ZnI2 (I41/acd): theory against experiment

Cohesive energy: measured: 1.91 eV per atom (heats of formation) | calculated: r2SCAN+rVV10 2.2 eV/atom
Band gap: measured: 4.75 eV | calculated: HSE06 3.87 eV; r2SCAN+rVV10 3.27 eV
Formation energy: measured: -49.98 kcal/mol, or -0.7224 eV/atom (formation enthalpy, 298 K); -49.72 kcal/mol, or -0.7187 eV/atom (formation enthalpy, 298 K); -208 kJ/mol, or -0.7186 eV/atom (formation enthalpy, 298 K) | calculated: r2SCAN+rVV10 -0.673 eV/atom
Density: measured: 4.74 g/cm³ (298 K); 4.666 g/cm³ (287.2 K); 4.736 g/cm³ (298 K); 4.7 g/cm³ | calculated: r2SCAN+rVV10 4.85 g/cm³